DFT results

DFT-r2SCAN run on InGaP2 (space group P3m1), +2.4% biaxial strain in the (0001) plane, other dimensions held finished: energy relative to the unstrained cell = 14.03 meV/atom, mean in-plane stress, positive in tension = 3.938 GPa
PET-OMat-S (machine-learned potential) run on ordered Hf0.75Zr0.25N (space group Cmmm, No. 65), +1.5% uniaxial strain along [001] finished: energy relative to the unstrained cell = 2.463 meV/atom, uniaxial stress, positive in tension = 4.457 GPa
bond-order (force field) run on ordered Zn0.5Cd0.5Te (space group P-4m2, No. 115), +3.6% biaxial strain in the (001) plane finished: energy relative to the unstrained cell = 13.59 meV/atom, mean in-plane stress, positive in tension = 1.934 GPa
SevenNet-0 (machine-learned potential) run on ordered Y3Sc0.5Al0.5N4 (space group C2/m, No. 12), -3% uniaxial strain along [001] finished: energy relative to the unstrained cell = 7.895 meV/atom, uniaxial stress, positive in tension = -6.253 GPa
PET-OMat-S (machine-learned potential) run on Sb4SrZn4Zr (space group P2/m, No. 10), -1.5% biaxial strain in the (001) plane finished: energy relative to the unstrained cell = 1.391 meV/atom, mean in-plane stress, positive in tension = -0.580 GPa
GFN1-xTB (tight binding) run on CoNiSi2 (space group Pmc21, No. 26), +3% biaxial strain in the (010) plane, other dimensions held finished: energy relative to the unstrained cell = 21.82 meV/atom, mean in-plane stress, positive in tension = 7.973 GPa
PET-OMat-S (machine-learned potential) run on AuAg2CuIn12 (space group Pmm2), +0.8% biaxial strain in the (100) plane finished: energy relative to the unstrained cell = 0.304 meV/atom, mean in-plane stress, positive in tension = 0.222 GPa
PET-OMAD-S (machine-learned potential) run on ordered Si0.5Ge0.5 (space group P3m1, No. 156), -1.5% uniaxial strain along [1-100], other dimensions held finished: energy relative to the unstrained cell = 2.069 meV/atom, uniaxial stress, positive in tension = -2.137 GPa
EAM (force field) run on CoFe3Ni7Pd (space group Pmm2, No. 25), +0.75% biaxial strain in the (001) plane finished: energy relative to the unstrained cell = 0.512 meV/atom, mean in-plane stress, positive in tension = 0.927 GPa
PET-OMAD-S (machine-learned potential) run on C14 YOs2 (space group P63/mmc), -4.5% biaxial strain in the (0001) plane, other dimensions held finished: energy relative to the unstrained cell = 120.4 meV/atom, mean in-plane stress, positive in tension = -27.82 GPa
SevenNet-0 (machine-learned potential) run on InAlPSb (space group R3m), +4.5% biaxial strain in the (0001) plane, other dimensions held finished: energy relative to the unstrained cell = 33.30 meV/atom, mean in-plane stress, positive in tension = 3.890 GPa
Vashishta (force field) run on 4H-SiC (space group P63mc), +2.4% uniaxial strain along [1-100], other dimensions held finished: energy relative to the unstrained cell = 7.106 meV/atom, uniaxial stress, positive in tension = 8.886 GPa
DFT-r2SCAN run on sodium lutetium sulfide (NaLuS2) (space group R-3m, No. 166), +1.5% uniaxial strain along [1-100] finished: energy relative to the unstrained cell = 1.620 meV/atom, uniaxial stress, positive in tension = 1.614 GPa
MACE-MPA-0 (machine-learned potential) run on MgO8Ti4 (space group R-3m, No. 166), -0.8% biaxial strain in the (0001) plane finished: energy relative to the unstrained cell = 1.441 meV/atom, mean in-plane stress, positive in tension = -2.517 GPa
DFT-r2SCAN run on ordered Mg0.25Zn0.25Cd0.5O (space group Cmc21, No. 36), -2.4% biaxial strain in the (010) plane finished: energy relative to the unstrained cell = 6.201 meV/atom, mean in-plane stress, positive in tension = -2.841 GPa
MACE-MPA-0 (machine-learned potential) run on N3NbTaV (space group Pm, No. 6), -1.2% biaxial strain in the (100) plane finished: energy relative to the unstrained cell = 5.769 meV/atom, mean in-plane stress, positive in tension = -7.588 GPa
DFT-PBE run on TaNbP2 (space group Imm2), +2.25% uniaxial strain along [010] finished: energy relative to the unstrained cell = 5.885 meV/atom, uniaxial stress, positive in tension = 5.248 GPa
DFT-PBEsol run on CdZnO2 (space group P3m1), +0.75% uniaxial strain along [0001] finished: energy relative to the unstrained cell = 0.255 meV/atom, uniaxial stress, positive in tension = 0.858 GPa
GFN1-xTB (tight binding) run on Al2As5In5P2 (space group R3m, No. 160), +2% uniaxial strain along [0001], other dimensions held finished: energy relative to the unstrained cell = 2.932 meV/atom, uniaxial stress, positive in tension = 1.839 GPa
GFN1-xTB (tight binding) run on WMoSe4 (space group P-6m2), +2.4% shear strain between [1-100] and [11-20] finished: energy relative to the unstrained cell = 2.213 meV/atom, shear stress = 1.524 GPa
MACE-MPA-0 (machine-learned potential) run on LiPt2Sn (space group P63/mmc), +1.5% biaxial strain in the (0001) plane finished: energy relative to the unstrained cell = 4.948 meV/atom, mean in-plane stress, positive in tension = 2.910 GPa
DFT (LDA) run on InN4Sc2Y (space group I-4m2, No. 119), -1% biaxial strain in the (001) plane finished: energy relative to the unstrained cell = 3.164 meV/atom, mean in-plane stress, positive in tension = -4.243 GPa
GFN1-xTB (tight binding) run on ordered Ga0.5Al0.5P0.375As0.625 (space group Pm, No. 6), +1.6% uniaxial strain along [010], other dimensions held finished: energy relative to the unstrained cell = 1.970 meV/atom, uniaxial stress, positive in tension = 1.707 GPa
DFT-PBE run on BiCuOTe (space group P4/nmm, No. 129), +1% biaxial strain in the (001) plane finished: energy relative to the unstrained cell = 1.281 meV/atom, mean in-plane stress, positive in tension = 1.122 GPa
PET-OMat-S (machine-learned potential) run on Mo7CrN8 (space group Cm), -1.5% biaxial strain in the (001) plane, other dimensions held finished: energy relative to the unstrained cell = 8.244 meV/atom, mean in-plane stress, positive in tension = -10.53 GPa
PET-OMat-S (machine-learned potential) run on cadmium(II) oxide (CdO) (space group F-43m, No. 216), -1.5% biaxial strain in the (001) plane finished: energy relative to the unstrained cell = 1.260 meV/atom, mean in-plane stress, positive in tension = -0.822 GPa
PW91 run on ordered Hg0.5Zn0.5Se (space group P3m1, No. 156), +1.2% uniaxial strain along [1-100] finished: energy relative to the unstrained cell = 0.395 meV/atom, uniaxial stress, positive in tension = 0.445 GPa
DFT-PBE run on scandium tantalate (ScTaO4) (space group P21, No. 4), +1% uniaxial strain along [100], other dimensions held finished: energy relative to the unstrained cell = 0.970 meV/atom, uniaxial stress, positive in tension = 3.259 GPa
DFT-PBEsol run on wurtzite magnesia (space group P63mc, No. 186), +1.6% uniaxial strain along [11-20] finished: energy relative to the unstrained cell = 0.904 meV/atom, uniaxial stress, positive in tension = 0.810 GPa
PET-OMAD-S (machine-learned potential) run on ZrTe2, sheet, -0.5% uniaxial strain along a shortest lattice vector finished: energy relative to the unstrained cell = 0.126 meV/atom, uniaxial stress, positive in tension = -0.214 N/m
rev-vdW-DF2 run on ordered W0.5Mo0.5S2 (space group P-6m2, No. 187), +2% biaxial strain in the (0001) plane, other dimensions held finished: energy relative to the unstrained cell = 12.82 meV/atom, mean in-plane stress, positive in tension = 5.413 GPa
PBEsol+D3 run on wurtzite GaAs (space group P63mc), -1% biaxial strain in the (10-10) plane finished: energy relative to the unstrained cell = 2.205 meV/atom, mean in-plane stress, positive in tension = -1.573 GPa